Simulation summary

Crystal  Space group  Functional  Calculated E_gap [eV]  lab value
Na2CuRhO4  P2/m  r²SCAN  0.00  -
Cs2AgBr3Cl  Amm2  HSE06  1.36  -
TiWZn  P4/nmm  r²SCAN  0.00  -
AuPCl4  P2_1/c  HSE06  2.99  -
Al2S3  Fddd  HSE06  2.48  Al2S3 (P61): band gap = 4.1 eV
NiSn(BO3)2  R-3  HSE06  5.08  -
Tl2URu3O12  P1  HSE06  0.00  -
KLiTiI6  P312  r2SCAN+rVV10  1.25  -